DFT results

With rVV10, we obtain for Ir2ZnAl in P4/mmm (remark: doubtful) a N(E) within ~0.4 eV of EF of 0.310 states/eV per atom.

With DFT (r2SCAN), we obtain for Ga3PtMg3Ge2 in No. 189 an atomic volume of 17.6 Å³/atom.

Calculations on AlAuTa2 in No. 139 with DFT (PBEsol) (remark: without LO-TO splitting) yield a highest Γ-point phonon frequency of 313 cm-1.

With rVV10, we obtain for C4H10Se in No. 4 an atomic volume of 9.2 Å³/atom.